DFT results

| Formula | System | Method | Wiberg bond index (WBI) for the Sn-N bond to the departing group | IAO partial charge of the central Sn [e] | IAO partial charge of the leaving nitrogen atom [e] | WBI(Sn–F, forming) |
|---|---|---|---|---|---|---|
| first transition state in the aqueous cleavage of the Sn-N bond of Sn(OH)3-NHSn(OH)3 (a cluster model of the oxidised surface of a nitride of Sn) by F⁻ | 3 further explicit waters, etchant at 1 mol/L, a path on which the metal first binds the new group; at this point: Sn-F forms and H transfer | ωB97M-V/SMD//B3LYP-D4 | 0.48 | 1.92 | -0.95 | 0.06 |